Q: What does DFT-HSE06 give for HgIn2UI6 [#1]?
A: The calculated band gap is 1.6 eV.